First-principles data

La2GeI2 [P-3m1], sheet, 3 layers by HISS -> theoretical minimum vertical band gap 0.896 eV
alpha-HGaO2 [Pnma], (010) surface, 4.5 Å film by HSE12 -> theoretical minimum vertical band gap 5.287 eV [measured: HGaO2 (α, orthorhombic, Pnma): optical gap 5.27 eV (direct allowed, sol-gel film on quartz annealed at 300 C, UV-VIS absorption)]
Hf2S4Se2Ti [C2/m], freestanding sheet, 2 monolayers by HSE06+D3 -> theoretical minimum vertical band gap 1.117 eV
ordered Hg0.4Zn0.6S0.8Se0.2 [Cm] by HISS -> theoretical minimum vertical band gap 2.091 eV
O3TiZn [P-1] by HSE06 -> theoretical minimum vertical band gap 5.129 eV [measured: O3TiZn (R-3): band gap 3.1 eV]
KLuO2 (11-20) [R-3m], 10.1 Å thick film by HSE06 -> theoretical minimum vertical band gap 3.392 eV
Br6CdSbTl [P312] by HSE06 -> theoretical minimum vertical band gap 3.429 eV
Cr2O11Ta2 [R-3m], freestanding sheet, 2 monolayers by N12-SX -> theoretical minimum vertical band gap 3.249 eV
Si2Se [Cmcm] by r2SCAN+rVV10 (remark: doubtful: the gap is so narrow that the bands may be crossed or inverted) -> theoretical minimum vertical band gap 0.030 eV
aragonite CCaO3 (001) [Pnma], 4.0 Å thick film by HSE06 -> theoretical minimum vertical band gap 5.445 eV
GaSBr [Pmn21] by HSE06+D3 -> theoretical minimum vertical band gap 3.425 eV
B2MgS4 (101) [I4/m], 12.3 Å thick film by HSE06 -> theoretical minimum vertical band gap 3.377 eV